{"formula": "LaCuO3(110) surface", "sg": "Pbcm", "case": "7.6 Å film", "xc": "GGA-PBEsol", "EA [eV]": 3.78}
{"formula": "TlCNS(010) surface", "sg": "Pbcm", "case": "10.0 Å film", "xc": "r²SCAN", "EA [eV]": 3.35}
{"formula": "CsAlCl4", "sg": "Pnma", "case": "(100) surface, 11.6 Å film", "xc": "r²SCAN", "EA [eV]": 1.23}
{"formula": "Hg3S2Te(010) surface", "sg": "Cc", "case": "13.0 Å film", "xc": "HSE", "EA [eV]": 4.64}
{"formula": "InAl4N2P3(11-20) surface", "sg": "R3m", "case": "3.6 Å film", "xc": "r²SCAN", "EA [eV]": 3.51}
{"formula": "monoclinic RuP4(010) surface", "case": "4.7 Å film", "xc": "EV93", "EA [eV]": 4.61}
{"formula": "Al2B3P4As(11-20) surface", "sg": "R3m", "case": "5.2 Å film", "xc": "r²SCAN+D4", "remark": "doubtful: the cells may differ in a second way, such as a distortion that only some of them made, so their differences needn't come from the stated change", "EA [eV]": 5.13}
{"formula": "BaMnP2Se8(10-10) surface", "sg": "P-3", "case": "15.8 Å film", "xc": "HSE", "EA [eV]": 5.82}
{"formula": "ordered Sn0.5Ge0.5O2(001) surface", "sg": "C2/m", "case": "22.3 Å film", "xc": "DFT-LDA", "EA [eV]": 6.15}
{"formula": "Sc2Zr2O7(110) surface", "sg": "C2/m", "case": "5.3 Å film", "xc": "r²SCAN", "EA [eV]": 2.78}
{"formula": "CuPS(010) surface", "sg": "Pnma", "case": "7.1 Å film", "xc": "HSE03", "remark": "doubtful: this k-mesh is coarse for a metal", "EA [eV]": 5.34}
{"formula": "SrSnS3", "sg": "R-3", "case": "(11-20) surface, 10.2 Å film", "xc": "HSEsol", "EA [eV]": 4.56}